We ran r²SCAN+rVV10 on rescaled r²SCAN geometries on the Ar interstitial (Ar_i) in tungsten nitride WN in Pm-3m (Ar on the N site with that N pushed off-site, p(Ar) = 1 bar, provided no compound forms) (remark: not checked against measurements; the lowest interstitial has a host atom off its site, which may take a high barrier to reach; in the undisturbed crystal it would dissolve less, bind to vacancies much more strongly and perhaps move faster; the small cell strains the interstitial, raising its energy) and found that its base-10 logarithm of the solid solubility of argon at 100 °C in atoms per matrix atom is -128.4, its base-10 logarithm of the solid solubility of argon at 400 °C in atoms per matrix atom is -73.9 and its base-10 logarithm of the solid solubility of argon at 800 °C in atoms per matrix atom is -48.6. We ran a mean-field microkinetic model on optB88-vdW//rev-vdW-DF2 (worse than guessing on published processes) on thermal W ALD on W(110) using W((CH3)3CN)2(N(CH3)2)2 followed by O2 and then NH3 (doses: 10 Pa for 2 s then 100 Pa for 10 s then 100 Pa for 10 s, with 5 s purges) (remark: this model missed its lab check; the model has no sink for the precursor's carbon, so any that stays limits growth; saturation is unsure, as dense layers rebuild the surface; no growth of W, with solid W17O47 favoured; that may be false, as this functional puts deposition too far uphill) and found that its net W loading per cycle at T = 100 °C is 0.00 atoms/nm², its net W loading per cycle at T = 200 °C is 0.00 atoms/nm², its net W loading per cycle at T = 300 °C is 0.00 atoms/nm² and its net W loading per cycle at T = 400 °C is 0.00 atoms/nm². When the reaction 5 Mo(CO)6(g) + 3/2 Si2H6(g) → Mo5Si3(s) + 30 CO(g) + 9/2 H2(g) is calculated with optB88-vdW//rev-vdW-DF2 (remark: this method missed its lab check, putting depositions too far uphill), the electronic energy change of the reaction, ΔE is 22.12 eV, the reaction free energy at 200 °C with each gas at 1 bar is 1.86 eV, the reaction free energy at 300 °C with each gas at 1 bar is -1.98 eV and the reaction free energy at 400 °C with each gas at 1 bar is -5.77 eV. When a single F adatom on Mg(0001) is calculated with transition-state theory on PBEsol with r²SCAN+rVV10's prefactor (remark: the same calculation in r2SCAN+rVV10 missed its lab check on barriers), the hopping rate per path in the easiest direction at 25 °C is 6.2e+08 s⁻¹, the hopping rate per path in the easiest direction at 100 °C is 3.6e+09 s⁻¹, the hopping rate per path in the easiest direction at 250 °C is 2.7e+10 s⁻¹ and the hopping rate per path in the easiest direction at 400 °C is 8.3e+10 s⁻¹. We ran HSE06 on r²SCAN+rVV10 geometries on N,F-codoped tetragonal ZrO2 (P42/nmc) with anion-site fractions of 1.56% N and 1.56% F (Zr32O62NF periodic cell, no epitaxial constraint, relaxed lattice) (remark: not checked against measurements) and found that its HOMO offset relative to the polar orthorhombic Pca2_1 phase, with levels aligned at the anions is 0.01 eV and its conduction band minimum relative to that of the polar Pca21 phase (aligned at the anions) is -0.01 eV. We ran PBEsol on the hafnium boride HfB2 in P6/mmm (AlB2-type phase, stretched in the [0001] direction under uniaxial stress conditions) and found that its tensile stress (true) at 1% extension is 4.16 GPa, its tensile stress (true) at 2.5% extension is 10.1 GPa, its tensile stress (true) at 5% extension is 19.3 GPa, its tensile stress (true) at 7.5% extension is 27.3 GPa, its tensile stress (true) at 10% extension is 34.3 GPa and its tensile stress (true) at 12.5% extension is 40.3 GPa. When an individual Mo adatom on Al(111) at +3% (tensile) in-plane biaxial strain is calculated with transition-state theory on r²SCAN+rVV10 (remark: not checked against measurements; functionals disagree on its spin; the prefactor is assumed, and may be tenfold off; only a scale, as the barrier is under 3 kT), the exchange rate per path with a surface atom at 400 °C is 5.9e+11 s⁻¹. We ran r²SCAN on HSE06 geometries on the La-Y pair (La_Zr–Y_Zr) in monoclinic ZrO2 in P2_1/c (charge -1, spin 1/2, about C1 symmetry, nucleus: Zr with 7 O at 2.05 to 2.25 Å, 3.07 Å from the atom with the most spin) (remark: this charge is never the stable one; the isotropic part is numerically unsure by about 3 MHz; the isotropic part lacks core polarization; in a test radical the isotropic part was over 25% off the all-electron value) and found that its a_iso(⁹¹Zr) is 3.93 MHz.